Simulation summary

Rb2TlVF6 [P-1, no. 2] by PBE+U => unit-cell edge length a 6.373 Å, cell length b 6.444 Å, length of lattice vector c 6.568 Å
Mn2FeMoO6 [P1, no. 1] by PBE+U => magnetic moment per atom 0.40 Bohr magnetons per atom
CdHgZnSe3 [Imm2] by PET-OMat-S (machine-learned potential) => G_VRH 18.16 GPa, Young's modulus (Voigt–Reuss–Hill average) 48.24 GPa
ordered Al0.25In0.75P0.5As0.5 [Pm, no. 6] by PBEsol => mean atomic volume 25.3 Å3/atom
Ru3Al [Immm] by PET-MAD-S 1.6 (machine-learned potential) => K_0 244 GPa
ordered MgSnSe1.5Te1.5 [Cm, no. 8] by PBE => mean density of states in a window of roughly ±0.2 eV centred on E_F 0.308 states/eV per atom
ordered TiS0.5Se1.5, two-dimensional crystal by RPBE => mean density of states in a window of roughly ±0.2 eV centred on E_F 0.193 states/eV per atom
Bi2Sb4Te9, two-dimensional crystal, both in-plane lattice constants changed by -1% by PBE => hole effective mass (harmonic mean over directions) 0.513 m0, strain energy E_s 1.496 meV atom⁻¹, average in-plane stress (tensile positive) -0.737 N/m
ordered Sn0.5Ge0.5S [P4/mmm, no. 123] by LDA => elastic modulus C44 21.05 GPa, Poisson's ratio (Voigt–Reuss–Hill average) 0.270, longitudinal acoustic velocity (polycrystalline average) 4.862 km s⁻¹, aggregate shear-wave velocity V_S 2.731 km s⁻¹, θ_D from the mean sound velocity 328.5 K
SrAuNiSn2 [P4/nmm, no. 129] by PBE => formation energy per atom -0.50 eV per atom
ReSSe [P-6m2, no. 187] by PBE+D3(BJ) => density 9.256 g/cm3, average distance from each atom to its closest neighbor 2.450 Å, unit-cell edge length a 3.146 Å, Re-site bond length averaged over the 6 nearest neighbours 2.468 Å
ScTaCl8 [P2, no. 3], [010], [100] shear strain component = +2.25% by r2SCANh => calculated lowest direct band-gap energy E_dir 3.119 eV
AlBP2 [P-3m1], at 4 GPa by r2SCAN => mean density of states in a window of roughly ±0.2 eV centred on E_F 0.273 states/eV per atom
V2GaN MAX phase, +1% strain applied along the [0001] axis by CHGNet 0.3.0 (machine-learned potential) => strain energy E_s 0.294 meV atom⁻¹, σ_uniaxial (tensile > 0) 0.809 GPa
ordered Cd0.25Hg0.25Zn0.5S [P3m1, no. 156], -1% isotropic strain within the (10-10) plane by PBEsol => wavenumber of the lowest-lying optical phonon at the Brillouin zone centre (negative if imaginary) 27.99 cm-1
Y4AsO4Cl [P2/m] by LDA => mean atomic volume 16.2 Å3/atom
MnPtTe2 [P-3m1, no. 164] by PBE => formation energy per atom -0.15 eV per atom
VNbO4 [Cmmm, no. 65], +1.2% strain applied along the [100] axis by PBEsol => maximum first-shell Nb–neighbour separation r_max 2.011 Å, mean transverse strain ε_trans -0.235 %
NiFe [R-3m, no. 166], +0.8% isotropic strain within the (0001) plane by PBE => strain perpendicular to the (0001) plane -0.419 %
TaRhTe4, two-dimensional crystal by PBE (remark: doubtful) => workfunction 4.45 eV
CaCu3Ru4O12 [Im-3, no. 204] by LDA+U => magnetic moment per atom 0.02 Bohr magnetons per atom
ordered Zn0.5Cd0.5SnO3 [R3, no. 146] by MACE-MPA-0 (machine-learned potential) => wavenumber of the lowest-lying optical phonon at the Brillouin zone centre (negative if imaginary) 101.2 cm-1
NiPt [P3m1, no. 156], +1.6% isotropic strain within the (11-20) plane by PBE => unit-cell edge length a 2.732 Å, length of lattice vector c 13.06 Å, density 15.19 g/cm3, average distance from each atom to its closest neighbor 2.595 Å, shortest Ni–neighbor distance in the first coordination shell 2.479 Å, maximum first-shell Ni–neighbour separation r_max 2.732 Å
ordered W0.25Mo0.75Te2 [Imm2, no. 44], (010) plane strained biaxially by -2.4%, remaining dimensions unchanged by rVV10 => calculated lowest direct band-gap energy E_dir 0.814 eV